Simulation summary

Calculations on Cr-substituted Pbca Hf0.5Zr0.5O2 (antipolar orthorhombic), Cr/(all cations) = 12.5%, compensating O vacancy site fraction = 3.12% (0 GPa, Hf14Zr14Cr4O62 quasirandom supercell, single configuration) with HSE06 on r²SCAN+rVV10 geometries (remark: not checked against measurements) yield an energy relative to the polar o-phase (Pca2_1) of 2.6 meV per formula unit. Calculations on monoclinic (P21/c) HfO2 with Ba on 6.25% of the cation sites and W on 6.25% of the cation sites (stress-free, one quasi-random Hf28Ba2W2O64 cell) with r²SCAN (remark: not checked against measurements) yield an energy relative to the polar o-phase (Pca2_1) of -41.4 meV per formula unit. With r²SCAN, we obtain for Sc,P co-doped antipolar orthorhombic Pbca HfO2 with 3.12% Sc and 3.12% P on the cation sites (0 GPa, Hf30ScPO64 quasirandom supercell, single configuration) (remark: not checked against measurements) an energy relative to the polar o-phase (Pca2_1) of -2.5 meV per formula unit. With r²SCAN+rVV10, we obtain for antipolar orthorhombic (Pbca) ZrO2 with N on 1.56% of the anion sites and H on 1.56% of the anion sites (supercell of Zr32O62NH, σij = 0 for all components) (remark: not checked against measurements) an energy relative to the polar o-phase (Pca2_1) of -12.7 meV per formula unit. With r²SCAN, we obtain for monoclinic (P21/c) Hf0.25Zr0.75O2 with Si on 6.25% of the cation sites (stress-free, one quasi-random Zr23Hf7Si2O64 cell) (remark: not checked against measurements; a more distorted form of the stress-free polar phase is lower) an energy relative to the polar o-phase (Pca2_1) of -51.0 meV per formula unit. With DFT-LDA, we obtain for P21/c-phase HfO2 with 3.12% of cation sites La, 3.12% of cation sites Y and 1.56% of O sites vacant to compensate charge (0 GPa, Hf30LaYO63 quasirandom supercell, single configuration) (remark: not checked against measurements) an energy relative to the polar o-phase (Pca2_1) of -28.6 meV per formula unit. Calculations on tetragonal (P42/nmc) Hf0.5Zr0.5O2 with Tb on 12.5% of the cation sites and compensating vacancies on 3.12% of the O sites (stress-free, one quasi-random Hf14Zr14Tb4O62 cell) with GGA-PBEsol (remark: the same calculation in r2SCAN+rVV10 missed its lab check; the tetragonal cell is distorted, and is tetragonal only on average; nearer to cubic than to tetragonal) yield an energy relative to the polar o-phase (Pca2_1) of -23.8 meV per formula unit. Calculations on Al-substituted Pbca Hf0.75Zr0.25O2 (antipolar orthorhombic), Al/(all cations) = 12.5%, compensating O vacancy site fraction = 3.12% (0 GPa, Hf21Zr7Al4O62 quasirandom supercell, single configuration) with GGA-PBEsol (remark: not checked against measurements) yield an energy relative to the polar o-phase (Pca2_1) of 0.2 meV per formula unit.